Fm-3m CaS(100) on Fm-3m CaTe(100) / r2SCAN+rVV10 / work of separation: 0.357 J/m² / shortest distance across: 2.94 Å / interface dipole: -0.194 eV
Pm-3m KMgF3(100) on P4/nmm BiOCl(001) / r2SCAN+rVV10 / work of separation: 0.409 J/m² / shortest distance across: 2.69 Å / interface dipole: 0.530 eV
TiAl on BAs(110) / r2SCAN with HSE06 band edges (remark: this method failed a lab check: a barrier's change between two contacts on one III–V crystal; this method failed a lab check: a barrier's change between two nitrides or other such compounds on Si or Ge) / electron barrier: 0.961 eV / hole barrier: 0.800 eV
cubic RbF(100)/rhombohedral LaCuO$_{2}$(01$\bar{1}$2) heterostructure / r2SCAN+rVV10 with HSE06 band edges / valence offset (film less substrate): -3.94 eV / conduction offset (film less substrate): -0.0117 eV
In$_{0.25}$Ga$_{0.75}$As$_{0.3125}$Sb$_{0.6875}$/In$_{0.25}$Al$_{0.75}$As$_{0.5}$Sb$_{0.5}$ heterojunction, pseudomorphic on InAs(001) / HSE06 + spin-orbit coupling / electron barrier from the first layer into the second: 0.609 eV / hole barrier from the first layer into the second: 0.466 eV / theoretical first layer's gap: 0.336 eV / theoretical second layer's gap: 1.41 eV
cubic Pd$_{3}$Sn(111)/cubic BAs(111)A interface, coincidence cell 3 / r2SCAN+rVV10 (remark: this method failed a lab check: work of separation) / work of separation: 2.18 J/m²
rhombohedral Ba$_{2}$BiSbO$_{6}$(01$\bar{1}$2)/tetragonal PbTiO$_{3}$(210) interface / r2SCAN+rVV10 / shortest distance across: 1.81 Å
Zr$_{5}$Si$_{3}$ on CdS(0001) / r2SCAN with HSE06 band edges (remark: this method failed a lab check: a barrier's change between two contacts on one III–V crystal; this method failed a lab check: a barrier's change between two nitrides or other such compounds on Si or Ge) / electron barrier: -0.592 eV / hole barrier: 2.76 eV